Task: estimate the r²SCAN result for L10 CoNi (100) (outermost layer Co, subsurface Ni and, on the other side, outermost layer Ni, subsurface Co).
Answer: mean surface energy γ 2.60 J/m^2 and mean surface stress (f_xx + f_yy)/2 (tension positive) 1.5 N/m

Q: What does r²SCAN give for Al4 Ba1 (001) (I4/mmm) (outermost layer Ba, subsurface Al and, on the other side, outermost layer Al, subsurface 2 Al)?
A: The mean surface energy γ is 1.07 J/m^2 and the mean surface stress (f_xx + f_yy)/2 (tension positive) is 0.5 N/m.

Task: estimate the r²SCAN result for Cu2 La1 Sc1 Si2 (0001) (P-3m1) (outermost layer Si, subsurface Cu and, on the other side, outermost layer La, subsurface Si).
Answer: mean surface energy γ 1.53 J/m^2 and mean surface stress (f_xx + f_yy)/2 (tension positive) 1.0 N/m

Q: What does r²SCAN give for Ir1 Pd1 Pt1 Ru1 (100) (P4mm) (outermost layer IrPt, subsurface RuPd and, on the other side, outermost layer RuPd, subsurface IrPt)?
A: The mean surface energy γ is 2.64 J/m^2 and the mean surface stress (f_xx + f_yy)/2 (tension positive) is 2.3 N/m.

Task: estimate the r2SCAN+U result for Cs1 F4 Mn1 (110) (P4/n) (outermost layer F, subsurface F and CsMn and, on the other side, outermost layer F, subsurface CsMnF2).
Answer: mean surface energy γ 0.30 J/m^2 and mean surface stress (f_xx + f_yy)/2 (tension positive) 0.3 N/m

Q: What does r2SCAN+rVV10 give for Bi4 F2 O1 Sr8 (001) (I4/mmm) (outermost layer Sr, subsurface Bi)?
A: The mean surface energy γ is 0.50 J/m^2, the position of filled surface states above the valence band edge is 0.43 eV and the mean surface stress (f_xx + f_yy)/2 (tension positive) is 0.6 N/m.

Q: What does r²SCAN give for cubic Nb3Sn (100) (outermost layer Nb, subsurface Nb2Sn and, on the other side, outermost layer Nb2Sn, subsurface Nb)?
A: The mean surface energy γ is 2.10 J/m^2 and the mean surface stress (f_xx + f_yy)/2 (tension positive) is 2.6 N/m.

Task: estimate the r²SCAN result for Ba1 S6 Y4 (001) (Cmcm) (outermost layer BaS, subsurface S and, on the other side, outermost layer S, subsurface Y).
Answer: mean surface energy γ 0.67 J/m^2 and mean surface stress (f_xx + f_yy)/2 (tension positive) 0.1 N/m

Task: estimate the r²SCAN result for Rh (0001) (P6_3/mmc) (outermost layer Rh, subsurface Rh).
Answer: mean surface energy γ 2.25 J/m^2 and mean surface stress (f_xx + f_yy)/2 (tension positive) 3.1 N/m

Q: What does r²SCAN give for C1 F1 Mg1 O3 Rb1 (11-20) (P-62m) (outermost layer 2 Rb, subsurface 2 O and, on the other side, outermost layer MgF, subsurface Mg2OF2)?
A: The mean surface energy γ is 0.55 J/m^2 and the mean surface stress (f_xx + f_yy)/2 (tension positive) is 1.2 N/m.

Q: What does r²SCAN give for Cu3 O12 Ru4 Sr1 (110) (Im-3) (outermost layer 2 O, subsurface O and, on the other side, outermost layer 2 O, subsurface Cu2Ru2O2)?
A: The mean surface energy γ is 1.48 J/m^2 and the mean surface stress (f_xx + f_yy)/2 (tension positive) is 1.1 N/m.

Q: What does r²SCAN give for Hf2 Ru3 Sb2 (10-11) (R3m) (outermost layer Sb, subsurface Ru, Hf, Ru, Sb and Ru and, on the other side, outermost layer Hf, subsurface Ru, Sb, Ru, Hf and Ru)?
A: The mean surface energy γ is 2.01 J/m^2 and the mean surface stress (f_xx + f_yy)/2 (tension positive) is 1.8 N/m.

Q: What does r²SCAN give for La3 Pd5 Si1 (010) (Imma) (outermost layer half a plane of Pd, subsurface La and, on the other side, outermost layer half a plane of Pd, subsurface LaPdSi)?
A: The mean surface energy γ is 1.26 J/m^2 and the mean surface stress (f_xx + f_yy)/2 (tension positive) is 0.9 N/m.

Q: What does r²SCAN give for the (001) surface of CeRuB2 (Pnma) (ending in 2 B over 2 B and, on the other side, ending in Ce over Ru)?
A: The mean surface energy γ is 2.39 J/m^2 and the mean surface stress (f_xx + f_yy)/2 (tension positive) is 0.4 N/m.

Q: What does r2SCAN+U give for the (110) surface of Ba3VO5 (I4/mcm) (ending in Ba over Ba2O2 and, on the other side, ending in 2 O over Ba2V2O4)?
A: The mean surface energy γ is 0.70 J/m^2, the position of filled surface states above the valence band edge is 0.60 eV and the mean surface stress (f_xx + f_yy)/2 (tension positive) is 0.7 N/m.

Q: What does r²SCAN give for La5 Li5 N12 Si4 (101) (P-4b2) (outermost layer Li, subsurface La, N, LiSi (out of LiLaSiN2) and N and, on the other side, outermost layer LaN2 (out of LiLaSiN2), subsurface LiN)?
A: The mean surface energy γ is 1.29 J/m^2, the position of filled surface states above the valence band edge is 0.21 eV, the empty surface state depth below E_C is 0.64 eV and the mean surface stress (f_xx + f_yy)/2 (tension positive) is 0.6 N/m.